GGA-PBEsol gives a (0001) slab of In$_3$Rh$_2$ (space group #164) (thickness t = 16.4 Å) a density of states within about 0.2 eV of the Fermi level of 0.513 states/eV per atom. HSE06 predicts that a (100) slab of Rh$_2$SrSiAs (space group #107) (thickness t = 4.1 Å) (remark: doubtful) has a density of states within about 0.2 eV of the Fermi level of 0.385 states/eV per atom. MGGAC gives a (100) slab of ZrCaP (space group #129) (thickness t = 18.5 Å) a density of states within about 0.2 eV of the Fermi level of 0.469 states/eV per atom. GGA-PBEsol predicts that CuAuY$_2$Si$_2$ (space group #187) has a density of states within about 0.2 eV of the Fermi level of 0.455 states/eV per atom, a shear modulus (Hill average) of 55.28 GPa, a Young's modulus (Hill average) of 141.2 GPa, an elastic constant C11 of 219.7 GPa, an elastic constant C12 of 79.29 GPa and an elastic constant C13 of 76.46 GPa. LDA predicts that V$_5$Ti (space group #12) has a density of states within about 0.2 eV of the Fermi level of 1.757 states/eV per atom. r²SCAN predicts that the (100) surface of Pd5Te2 (space group C2/m) (12.4 Å film) (remark: doubtful: the cells may differ in a second way, such as a distortion that only some of them made, so their differences needn't come from the stated change) has a density of states within about 0.2 eV of the Fermi level of 0.626 states/eV per atom. LDA predicts that a (100) slab of Pd$_5$V (space group #65) (thickness t = 7.7 Å) has a density of states within about 0.2 eV of the Fermi level of 1.196 states/eV per atom, a spin polarisation near the Fermi level of 41.72 % and a largest spin moment on one atom of 1.448 μB. r²SCAN predicts that a (100) slab of CaSr$_2$Ba$_3$ (space group #65) (thickness t = 6.6 Å) (remark: doubtful) has a density of states within about 0.2 eV of the Fermi level of 1.262 states/eV per atom. r²SCAN+SOC gives a (010) slab of Zr$_4$HfCN$_4$ (space group #44) (thickness t = 4.6 Å) (remark: doubtful) a density of states within about 0.2 eV of the Fermi level of 0.422 states/eV per atom. r²SCAN predicts that Zn$_2$Ir$_3$Y$_3$Mg (space group #38) has a density of states within about 0.2 eV of the Fermi level of 0.474 states/eV per atom. WC gives TiPd4 (space group I4/m) a density of states within about 0.2 eV of the Fermi level of 1.008 states/eV per atom. GGA-PBEsol gives Rh$_3$MnSc$_2$ (space group #65) a density of states within about 0.2 eV of the Fermi level of 0.345 states/eV per atom, a spin polarisation near the Fermi level of 31.19 %, a shear modulus (Hill average) of 67.68 GPa, a Young's modulus (Hill average) of 178.7 GPa, a largest spin moment on one atom of 3.768 μB and a Poisson's ratio (Hill average) of 0.320.